Computed values

Task: estimate the HSE06 on r2SCAN geometries result for an O atom (bonded to 4 In; 3.06 Å from the defect) at interstitial H (charge -1; as a hydroxyl; nearest metals Ga at 2.5 Å, In at 2.6 Å, In at 2.6 Å, Ga at 2.6 Å and In at 3.1 Å) in amorphous InGaZnO_x (In/Ga/Zn molar ratio 3/1/1) (remark: such values missed their lab check; a learned potential made the glass; metals trap two of the electrons, and in HSE06 such forms are almost never as stable as charge +1).
Answer: quadrupole coupling C_Q of ¹⁷O 1.56 MHz

Q: What does PBEsol + Landauer transport give for Ag at the Σ5 (310)[001] symmetric tilt grain boundary in bcc Mo (substituting for Mo, 6.37 solute atoms per nm²) (remark: the same calculation in r2SCAN missed its lab check on pure metals' clean boundaries; may not be converged)?
A: The specific resistance added to the clean boundary's is 0.746 fΩ m², the specific resistance is 1.38 fΩ m², the mean electron reflection probability is 63.7 % and the Landauer conductance per area is 0.4600 ×10¹⁵ S/m².